DFT results

Au4Co2Pd3Sb3 (No. 156) by MACE-MPA-0 (machine-learned potential) => formation energy 0.11 eV per atom